Calculated properties

Crystal	Symmetry	Theory	Result	measured
BiI2Cl	C2/m	r2SCAN shifted to the HSE06 gap with spin–orbit coupling	RI (long-wavelength limit) 2.51; high-frequency dielectric constant 6.31; 589 nm refractive index 3.06; birefringence Δn at long wavelengths 0.344; Δn at 589 nm 0.784; direct absorption onset at α = 1 μm⁻¹ 2.13 eV	-
MgV6O5F19	P1	r2SCAN+U+rVV10 shifted to the HSE06 gap	RI (long-wavelength limit) 1.81; high-frequency dielectric constant 3.29; 589 nm refractive index 1.87; birefringence Δn at long wavelengths 0.089; Δn at 589 nm 0.123; Abbe's number 17	-
AgZnCo2F8	Cmmm	r2SCAN+U shifted to the HSE06 gap	RI (long-wavelength limit) 1.92; high-frequency dielectric constant 3.70; 589 nm refractive index 1.72; birefringence Δn at long wavelengths 0.199; Δn at 589 nm 1.065; direct absorption onset at α = 1 μm⁻¹ 1.25 eV	-
BaO (baria)	P63/mmc	r2SCAN+rVV10 shifted to the HSE06 gap	RI (long-wavelength limit) 1.84; high-frequency dielectric constant 3.39; 589 nm refractive index 1.88; birefringence Δn at long wavelengths 0.061; Δn at 589 nm 0.069; Abbe's number 27	BaO (Fm-3m): refractive index = 1.98 (at 589 nm, made by fusion), electronic permittivity = 4 (square of refractive index)
BaLaON	Pca21	r2SCAN shifted to the HSE06 gap	RI (long-wavelength limit) 2.19; high-frequency dielectric constant 4.79; 589 nm refractive index 2.32; birefringence Δn at long wavelengths 0.054; Δn at 589 nm 0.071; direct absorption onset at α = 1 μm⁻¹ 2.76 eV	-
Sr2PtO4	Cmce	r2SCAN shifted to the HSE06 gap	RI (long-wavelength limit) 2.44; high-frequency dielectric constant 5.96; 589 nm refractive index 3.03; birefringence Δn at long wavelengths 0.392; Δn at 589 nm 1.184; direct absorption onset at α = 1 μm⁻¹ 2.09 eV	-
Rb3Na(CO3)2	P-3m1	r2SCAN shifted to the HSE06 gap	RI (long-wavelength limit) 1.54; high-frequency dielectric constant 2.37; 589 nm refractive index 1.55; birefringence Δn at long wavelengths 0.102; Δn at 589 nm 0.108; Abbe's number 66	-
SrLaCrSnO6	Pc	r2SCAN+U shifted to the HSE06 gap	RI (long-wavelength limit) 2.03; high-frequency dielectric constant 4.11; 589 nm refractive index 2.07; birefringence Δn at long wavelengths 0.015; Δn at 589 nm 0.016; Abbe's number 37	-
Sr3MnN3	Cmcm	r2SCAN shifted to the HSE06 gap	RI (long-wavelength limit) 2.54; high-frequency dielectric constant 6.43; 589 nm refractive index 2.82; birefringence Δn at long wavelengths 0.172; Δn at 589 nm 0.239; direct absorption onset at α = 1 μm⁻¹ 1.83 eV	-
Rb3MgGe2Br9	P-3m1	r2SCAN+rVV10 shifted to the HSE06 gap	RI (long-wavelength limit) 2.13; high-frequency dielectric constant 4.55; 589 nm refractive index 2.32; birefringence Δn at long wavelengths 0.002; Δn at 589 nm 0.010; direct absorption onset at α = 1 μm⁻¹ 2.60 eV	-
PbGa2I6	R3	r2SCAN shifted to the HSE06 gap with spin–orbit coupling	RI (long-wavelength limit) 2.34; high-frequency dielectric constant 5.46; 589 nm refractive index 2.57; birefringence Δn at long wavelengths 0.024; Δn at 589 nm 0.004; direct absorption onset at α = 1 μm⁻¹ 2.50 eV	-
C7H10ClN3O3S	P-1	r2SCAN+rVV10 shifted to the HSE06 gap	RI (long-wavelength limit) 1.70; high-frequency dielectric constant 2.88; 589 nm refractive index 1.73; birefringence Δn at long wavelengths 0.234; Δn at 589 nm 0.262; Abbe's number 29	-